Compound  Symmetry  System  Theory  Remark  Result
rhombohedral ordered Mg0.5Cd0.5O  R-3m, rhombohedral  (0001) biaxial strain, ε = +1.6%  GGA-PBEsol  -  strain energy 4.438 meV atom⁻¹; half-trace of the in-plane stress tensor (compression negative) 4.070 GPa
tetragonal CaCu2SiS4  I-42m, tetragonal  under uniaxial strain of -0.8% in the [100] direction  r²SCAN  -  strain energy 0.186 meV atom⁻¹; stress along the uniaxial loading direction (positive for tension) -0.374 GPa
hexagonal LuCuO2  P6_3/mmc, hexagonal  under biaxial strain of -1.5% in the (10-10) plane, other dimensions fixed  r²SCAN  -  strain energy 7.679 meV atom⁻¹; half-trace of the in-plane stress tensor (compression negative) -5.865 GPa
RbTcF6  Fm-3m  +3% biaxial strain in the (110) plane  GGA-PBEsol  -  strain energy 2.253 meV atom⁻¹; half-trace of the in-plane stress tensor (compression negative) 0.421 GPa
tetragonal AgAlSiSe4  I-4, tetragonal  under uniaxial strain of -1% in the [001] direction  r²SCAN  -  strain energy 0.202 meV atom⁻¹; stress along the uniaxial loading direction (positive for tension) -0.258 GPa
monoclinic ScSeF  C2/m, monoclinic  (001) biaxial strain, ε = +1.5%  rVV10  -  strain energy 2.893 meV atom⁻¹; half-trace of the in-plane stress tensor (compression negative) 1.680 GPa
orthorhombic Sr2Bi2O7  Imma, orthorhombic  -2.4% [001] uniaxial strain, lateral dimensions fixed  r2SCAN+D3(BJ)+SOC  -  strain energy 5.661 meV atom⁻¹; stress along the uniaxial loading direction (positive for tension) -5.136 GPa
orthorhombic AcAg2BS4  I222, orthorhombic  under uniaxial strain of -3.6% in the [100] direction  HSE  doubtful  strain energy 6.583 meV atom⁻¹; stress along the uniaxial loading direction (positive for tension) -2.841 GPa
orthorhombic Cs2AuAs  Cmcm, orthorhombic  under biaxial strain of +1.5% in the (001) plane, other dimensions fixed  r²SCAN  -  strain energy 2.377 meV atom⁻¹; half-trace of the in-plane stress tensor (compression negative) 0.653 GPa
half-Heusler YPdSb  -  under biaxial strain of -3.6% in the (001) plane, other dimensions fixed  SevenNet-l3i5 (machine-learned potential)  -  strain energy 41.02 meV atom⁻¹; half-trace of the in-plane stress tensor (compression negative) -8.249 GPa
orthorhombic YPd  Cmcm, orthorhombic  under uniaxial strain of +2.4% in the [010] direction  OFR2  doubtful  strain energy 3.333 meV atom⁻¹
triclinic Ba2LaRuO6  P-1, triclinic  under biaxial strain of +1% in the (100) plane, other dimensions fixed  MACE-MPA-0+D3(BJ) (machine-learned potential)  not the ground state  strain energy 2.680 meV atom⁻¹; half-trace of the in-plane stress tensor (compression negative) 2.641 GPa
monoclinic ordered Cd0.6Zn0.4Se0.6S0.2Te0.2  Cm, monoclinic  +2% [010] uniaxial strain, lateral dimensions fixed  rev-vdW-DF2  -  strain energy 2.466 meV atom⁻¹; stress along the uniaxial loading direction (positive for tension) 1.416 GPa
rhombohedral perovskite BiAlO3  -  (11-20) biaxial strain, ε = +2.4%  MACE-MPA-0+D3(BJ) (machine-learned potential)  -  strain energy 9.667 meV atom⁻¹; half-trace of the in-plane stress tensor (compression negative) 5.517 GPa
trigonal AlBNP  P3m1, trigonal  under biaxial strain of +1.5% in the (0001) plane, other dimensions fixed  PET-OMAD-S (machine-learned potential)  -  strain energy 6.532 meV atom⁻¹; half-trace of the in-plane stress tensor (compression negative) 5.912 GPa
CuPt-ordered Ga0.5Al0.5As  R3m, rhombohedral  (0001) biaxial strain, ε = +1.5%  SevenNet-0 (machine-learned potential)  -  strain energy 4.056 meV atom⁻¹; half-trace of the in-plane stress tensor (compression negative) 1.783 GPa
In4AsSb3  Pmm2  +2% biaxial strain in the (001) plane  GGA-PBEsol  -  strain energy 4.389 meV atom⁻¹; half-trace of the in-plane stress tensor (compression negative) 1.070 GPa
tetragonal ordered Mg0.4Zn0.6O  I-4m2, tetragonal  under biaxial strain of -3% in the (001) plane, other dimensions fixed  PET-OMat-S+D3(BJ) (machine-learned potential)  -  strain energy 19.82 meV atom⁻¹; half-trace of the in-plane stress tensor (compression negative) -9.353 GPa
alpha-cadmium diphosphide  -  (001) biaxial strain, ε = -2.4%  GGA-PBEsol  -  strain energy 8.658 meV atom⁻¹; half-trace of the in-plane stress tensor (compression negative) -2.568 GPa
tetragonal Cu2GaBTe4  I-4, tetragonal  under uniaxial strain of -1% in the [100] direction  SevenNet-l3i5+D3(BJ) (machine-learned potential)  -  strain energy 0.301 meV atom⁻¹; stress along the uniaxial loading direction (positive for tension) -0.379 GPa
monoclinic SrHfV2O8  C2/m, monoclinic  +1.5% [001] uniaxial strain, lateral dimensions fixed  GGA-PBEsol  -  strain energy 1.091 meV atom⁻¹; stress along the uniaxial loading direction (positive for tension) 1.491 GPa
tetragonal Cs2KZrOH5  I4mm, tetragonal  +1% [100] uniaxial strain, lateral dimensions fixed  GGA-PBEsol  -  strain energy 0.224 meV atom⁻¹; stress along the uniaxial loading direction (positive for tension) 0.355 GPa
trigonal ordered Sn0.75Ge0.25S0.5Se1.5  P3m1, trigonal  (0001) biaxial strain, ε = +0.8%  MACE-MPA-0+D3(BJ) (machine-learned potential)  -  strain energy 1.156 meV atom⁻¹; half-trace of the in-plane stress tensor (compression negative) 0.948 GPa
Ga3Al2AsSb4  Imm2  +0.75% uniaxial strain along [010]  r²SCAN  -  strain energy 0.441 meV atom⁻¹; stress along the uniaxial loading direction (positive for tension) 0.675 GPa
Al3As2Sb  I-4m2  -1.5% biaxial strain in the (001) plane  GGA-PBEsol  -  strain energy 3.531 meV atom⁻¹; half-trace of the in-plane stress tensor (compression negative) -1.529 GPa
monoclinic HgSb2Se2Cl2  C2/m, monoclinic  (001) biaxial strain, ε = +1.6%  optB88-vdW  -  strain energy 1.911 meV atom⁻¹; half-trace of the in-plane stress tensor (compression negative) 0.671 GPa
In2AlN3  P-3m1  -1.6% biaxial strain in the (0001) plane  SG4  -  strain energy 8.700 meV atom⁻¹; half-trace of the in-plane stress tensor (compression negative) -7.838 GPa
cubic In4Co4BiSb3  P-43m, cubic  +2% [110] uniaxial strain, lateral dimensions fixed  PET-OMat-S (machine-learned potential)  -  strain energy 3.136 meV atom⁻¹; stress along the uniaxial loading direction (positive for tension) 2.411 GPa
L21 NbFe2Al  -  under biaxial strain of +2% in the (110) plane, other dimensions fixed  OFR2  -  strain energy 15.55 meV atom⁻¹; half-trace of the in-plane stress tensor (compression negative) 10.12 GPa
hexagonal PbTe (lead(II) telluride)  P6_3/mmc, hexagonal  (11-20) biaxial strain, ε = +2.4%  GFN1-xTB (tight binding)  -  strain energy 10.54 meV atom⁻¹; half-trace of the in-plane stress tensor (compression negative) 2.458 GPa
SnGe5S2Te4  Cm  +2% uniaxial strain along [100]  GGA-PBEsol  -  strain energy 1.990 meV atom⁻¹; stress along the uniaxial loading direction (positive for tension) 1.203 GPa
tetragonal TiPt6Pd  P4/mmm, tetragonal  (001) biaxial strain, ε = -1%  MACE-MPA-0 (machine-learned potential)  -  strain energy 2.335 meV atom⁻¹; half-trace of the in-plane stress tensor (compression negative) -2.491 GPa